First-principles data

| compound | symmetry | case | method | electronic DOS in a window of about ±0.4 eV centered on the Fermi energy [states/eV per atom] |
|---|---|---|---|---|
| trigonal HfTe₂ | P3̄m1, no. 164 | Ti-on-Hf substitution, 1 of 9 replaced | vdW-DF2 | 0.305 |